DFT results

MgNbRuAl (space group F-43m)
functional: N12
remark: without LO-TO splitting
highest Γ-point phonon frequency: 369 cm-1

hexagonal TiPo (space group #194)
functional: PET-MAD-S 1.6 (machine-learned potential)
remark: without LO-TO splitting
highest Γ-point phonon frequency: 183 cm-1